Computed values

Calculations on H2Zn2O3 (P-3m1) with HSE06+BSE yield a refractive index at 589 nm including excitonic effects of 1.974. With DFT (LDA), we obtain for monoclinic BaHfSb2O8 (No. 12) a calculated smallest valence-to-conduction band gap at the same k-point of 2.635 eV. With SevenNet-l3i5 (machine-learned potential), we obtain for W3VN4 (Fmm2) an atomic volume of 10.1 A^3/atom. With DFT-r2SCAN, we obtain for trigonal La3YLu2O9 (No. 156) a calculated electronic band gap of 4.13 eV. Calculations on tetragonal La2InO2 (No. 139) with DFT (LDA) (remark: doubtful: the average over energy may be far from the value at the Fermi level itself, and can even change the other way) yield a DOS near EF (about ±0.2 eV) of 0.882 states/eV per atom. With DFT-PBEsol, we obtain for rhombohedral ScGe3O6H3 (No. 160) an atomic volume of 13.4 A^3/atom. With v2-sregTM, we obtain for tetragonal C5H12S4 (No. 82) (remark: doubtful) an effective mass of electrons of 1.87 m_e. Calculations on rhombohedral Ba3Cr2O8 (No. 166) with PBEsol+DMFT yield a largest paramagnetic-state d-shell local moment at long times of 0.939 μ_B, a largest instantaneous d-shell magnetic moment of 1.786 μ_B and a mass enhancement m*/m of 2.091. Calculations on monoclinic PdPtB (No. 8) with HISS yield a calculated electronic band gap of 0.00 eV. With DFT-r2SCAN, we obtain for hexagonal PtCu6In (No. 187) (at 5 GPa) a length of lattice vector a of 5.255 angstrom, a length of lattice vector c of 4.262 angstrom, a crystal density of 11.26 g/cm^3, an average distance from each atom to its closest neighbor of 2.560 angstrom, a shortest Cu–X distance (X in the first shell) of 2.500 angstrom and a longest center-to-vertex distance in the Cu coordination polyhedron of 2.754 angstrom. Calculations on monoclinic Sr4PbSnS6 (No. 12) with sX-LDA yield a calculated smallest valence-to-conduction band gap at the same k-point of 2.213 eV and a median energy of optical transitions of 4.983 eV. Calculations on orthorhombic SnCd3SeTe3 (No. 38) (+1.5% shear strain between [100] and [010]) with DFT (LDA) yield a DOS near EF (about ±0.2 eV) of 0.149 states/eV per atom. With r2SCAN+D3(BJ), we obtain for rhombohedral COSe (No. 160) an atomic volume of 23.0 A^3/atom. With DFT-PBEsol, we obtain for monoclinic ordered AuAlSe0.5Te1.5 (No. 5) (remark: doubtful: the gap is so narrow that the bands may be crossed or inverted) a calculated electronic band gap of 0.13 eV. Calculations on tetragonal IrRhZnAl (No. 131) with DFT-HSE06 yield a calculated electronic band gap of 0.00 eV. In experiments on unstrained WC (P-6m2), the band gap is 0 eV (a metal, no gap). Calculations on hexagonal WC (No. 187) (-1.5% uniaxial strain along [11-20]) with DFT-r2SCAN yield a calculated electronic band gap of 0.00 eV.